Simulation summary

N12 run on VIrSe4 (C2/m) finished: density of states within about 0.2 eV of the Fermi energy = 0.929 states/eV per atom, spin polarisation near the Fermi level = 35.91 %, maximum local spin moment = 0.947 Bohr magnetons
r2SCAN run on Fe3PtNi4 (C2/m) finished: density of states within about 0.2 eV of the Fermi energy = 0.502 states/eV per atom, spin polarisation near the Fermi level = -44.61 %, maximum local spin moment = 3.043 Bohr magnetons
PBEsol run on VWMoSe6 (P3m1), on the lattice of NbWMoSe6 finished: density of states within about 0.2 eV of the Fermi energy = 0.170 states/eV per atom, spin polarisation near the Fermi level = -39.76 %, maximum local spin moment = 1.058 Bohr magnetons
r2SCAN run on Ti2RuRhCo2Al2 (P-4m2) finished: density of states within about 0.2 eV of the Fermi energy = 0.262 states/eV per atom, spin polarisation near the Fermi level = 98.81 %, maximum local spin moment = 0.982 Bohr magnetons
PBEsol+SOC run on Mg4Pd3Au (R-3m) finished: density of states within about 0.2 eV of the Fermi energy = 0.346 states/eV per atom
r2SCAN run on MoOs3 (Pmmn), +0.75% biaxial strain in the (100) plane finished: density of states within about 0.2 eV of the Fermi energy = 0.749 states/eV per atom, elastic strain energy = 3.698 meV/atom, average in-plane stress (tensile positive) = 5.379 GPa
PBEsol+SOC run on full-Heusler FeCo2Ga, at 1.5 GPa finished: density of states within about 0.2 eV of the Fermi energy = 0.316 states/eV per atom, maximum local spin moment = 2.725 Bohr magnetons, magnitude of the largest atomic orbital magnetic moment = 0.051 Bohr magnetons
PBEsol+D3(BJ) run on MgCuSTe (P4/mmm), at 3 GPa finished: density of states within about 0.2 eV of the Fermi energy = 0.373 states/eV per atom, mean magnitude of the group velocity on the Fermi surface = 5.939 10⁵ m/s
HSE06 run on Hf3Zr3VBi2 (P-62m) finished: density of states within about 0.2 eV of the Fermi energy = 0.647 states/eV per atom
HSE06 run on Ni2AgCu5 (C2/m), +1% biaxial strain in the (010) plane finished: density of states within about 0.2 eV of the Fermi energy = 0.249 states/eV per atom, spin polarisation near the Fermi level = -13.70 %, maximum local spin moment = 0.881 Bohr magnetons
PBEsol run on Sc4Ga2O (I4/mmm) (remark: doubtful: the average over energy may be far from the value at the Fermi level itself, and can even change the other way) finished: density of states within about 0.2 eV of the Fermi energy = 0.571 states/eV per atom
r2SCAN run on Rh2Cu3Pt3 (C222), on the lattice of Rh2Ir3Pt3 finished: density of states within about 0.2 eV of the Fermi energy = 1.229 states/eV per atom